Computed values

## Co₂Ni₂PdSi₁₀ (space group No. 44)
PET-OMat-S (machine-learned potential) results
bulk elastic modulus: 147 GPa

## Ag3Ga2AlSe6 (space group I-4)
MVS results
calculated max. energy gap near EF: 1.924 eV
calculated energy separation between the highest filled and lowest empty states: 1.924 eV